compound; symmetry; theory; compression modulus [GPa]
MgHfInC; P-6m2; SevenNet-l3i5 (machine-learned potential); 72